Computed values

Within SevenNet-l3i5 (machine-learned potential), TiV3Co2Pd2Si4 (space group Pm) is found to have a formation energy of -0.6 eV per atom.